Computed values

Formula; Symmetry; Theory; Formation energy [eV/atom]
Ba3SSn; Cmcm, orthorhombic; r²SCAN; -1.33
LuO19Ta7; P-6c2, hexagonal; r²SCAN; -3.18
ordered BeTe0.8S0.2; I-4m2, tetragonal; r2SCAN+rVV10; -0.56
Al6CsGe2RbSb4; Pmn21, orthorhombic; HSE; -0.25
Cu6Te8TiW; F-43m, cubic; r²SCAN; -0.28
O3TiV; R-3, rhombohedral; r2SCANh; -3.11
C4TaTi2V; P63/mmc, hexagonal; GGA-PBEsol; -0.79
AlLiSi5; Cmc21, orthorhombic; r²SCAN; 0.03
Ac2O3; P-3m1, trigonal; r²SCAN; -3.60
As4In6MgSe4; P-42m, tetragonal; r2SCAN+rVV10; -0.61
ordered Mg0.25Zn0.75Se; I-42m, tetragonal; r2SCAN+rVV10; -0.97
O7Sn11Ti3; P21, monoclinic; r²SCAN; -1.49
F6PbSi; P2/c, monoclinic; r2SCAN+rVV10; -3.18
Ga4Hf4N4S3; P-3m1; r2SCAN+rVV10; -1.36
Mo2Si; I4/mcm, tetragonal; r²SCAN; -0.32
LiMgTiNbO6; R3; r2SCANh; -3.02